PET-OMat-S (machine-learned potential) gives tetragonal Zr2Au3Ag (space group P4mm) an E_f of -0.49 eV per atom.
rVV10 predicts that MnFeSe2 (space group P-4m2) has an E_f of -0.24 eV per atom.
r²SCAN predicts that orthorhombic RaAu2Br6 (space group Immm) has an E_f of -1.05 eV per atom.
r²SCAN predicts that tetragonal ordered ZrAl0.5In0.5 (space group I4/mmm) has an E_f of -0.45 eV per atom.
LDA predicts that monoclinic Ga3In2P4Sb (space group Cm) (remark: doubtful: it includes the strain energy of another functional's geometry) has an E_f of -0.24 eV per atom.
optPBE-vdW predicts that tetragonal Cs2Na2Mg4Sb3As (space group I4mm) has an E_f of -0.59 eV per atom.
HSE06 gives rhombohedral Ga2B2P3Sb (space group R3m) an E_f of -0.15 eV per atom.
HSE06 predicts that Li2AlRhO4 (space group P2/m) has an E_f of -2.12 eV per atom.
r2SCAN-L predicts that monoclinic HfSiC2 (space group Cm) (remark: doubtful: it includes the strain energy of another functional's geometry) has an E_f of -0.18 eV per atom.
PBEsol predicts that orthorhombic Y2Si2CN6 (space group Immm) has an E_f of -0.84 eV per atom.
LDA predicts that tetragonal K3In2Br5 (space group I4/mmm) has an E_f of -1.51 eV per atom.
PBEsol predicts that orthorhombic KScHf2O6 (space group Imm2) has an E_f of -3.22 eV per atom.
MS2 gives tetragonal Rb2Na2STe (space group P4mm) (remark: doubtful: it includes the strain energy of another functional's geometry) an E_f of -1.11 eV per atom.
HSE06 gives tetragonal WCuNi2 (space group I-4m2) an E_f of 0.30 eV per atom.
r²SCAN predicts that tetragonal Sr4Au2N (space group I4/mmm) has an E_f of -0.69 eV per atom.
PBEsol predicts that BaPdZn2Si (space group I4mm) has an E_f of -0.43 eV per atom.
r²SCAN gives tetragonal SrZnSi2N4 (space group I-4) an E_f of -1.03 eV per atom.
LAK predicts that HfTi2Fe (space group Immm) (remark: doubtful: it includes the strain energy of another functional's geometry) has an E_f of 0.05 eV per atom.
PET-MAD-S 1.6+D3(BJ) (machine-learned potential) predicts that tetragonal LiTlS2 (space group P-4m2) has an E_f of -0.84 eV per atom.
rVV10 gives Be4Te3O (space group P-43m) an E_f of -0.57 eV per atom.
TM predicts that Nb2InC (space group R-3m) has an E_f of -0.51 eV per atom.
r²SCAN gives Cu5Si (space group P-62m) an E_f of -0.05 eV per atom.
PET-OMat-S+D3(BJ) (machine-learned potential) predicts that tetragonal KInTe2 (space group I-4m2) has an E_f of -0.64 eV per atom.
PBEsol gives monoclinic AlNbO4 (space group C2/m) an E_f of -2.91 eV per atom.
HSE06+D3(BJ) predicts that trigonal HfZrTiTe6 (space group P312) has an E_f of -0.94 eV per atom.
HSE06 predicts that orthorhombic HfZrCSi (space group Pmn21) (remark: doubtful: it includes the strain energy of another functional's geometry) has an E_f of -0.51 eV per atom.
mBEEF predicts that monoclinic Mg3La3AlGa2Si3 (space group C2) (remark: doubtful: it includes the strain energy of another functional's geometry) has an E_f of -0.42 eV per atom.
WC gives tetragonal RbKCd2As2 (space group P4mm) an E_f of -0.48 eV per atom.
N12 gives rhombohedral Ti2SiO (space group R3m) an E_f of -1.52 eV per atom.
PET-OMAD-S (machine-learned potential) gives tetragonal AgCu5 (space group P4/mmm) an E_f of 0.05 eV per atom.
PBEsol gives tetragonal Ti2NiPt (space group P4mm) an E_f of -0.55 eV per atom.
PBEsol predicts that monoclinic SrCuBiTe3 (space group P21/m) has an E_f of -0.64 eV per atom.